Simulation summary

r2SCAN+rVV10 run on thallium(I) iodide (TlI) [Cmcm] finished: bulk modulus = 19 GPa; vs measured: bulk modulus 17.1 GPa
GGA-PBEsol run on beta-MnO2 [P42/mnm], +2% uniaxial strain along [001] finished: lattice constant a = 4.351 Å, lattice constant c = 2.888 Å, density = 5.281 g/cm³, mean distance to the nearest neighbour = 1.875 Å, shortest distance from Mn to its first shell of neighbours = 1.875 Å, longest distance from Mn to its first shell of neighbours = 1.879 Å; vs measured: unstrained MnO2 (pyrolusite, P42/mnm): a = 4.388, c = 2.865 Å (298 K, X-ray diffraction), density 5 g/cm³ (specific gravity)
HSE run on Sc2InAlO6 [P-6m2] finished: calculated band gap = 4.0 eV
PET-OMAD-S+D3(BJ) (machine-learned potential) run on ordered Sn0.2Si0.8C [R3m] finished: elastic constant C44 = 117.3 GPa, Poisson's ratio (Hill average) = 0.207, Vickers hardness (empirical estimate) = 21.89 GPa, longitudinal speed of sound in a polycrystal = 9.533 km/s, transverse speed of sound in a polycrystal = 5.795 km/s, elastic Debye temperature = 852.0 K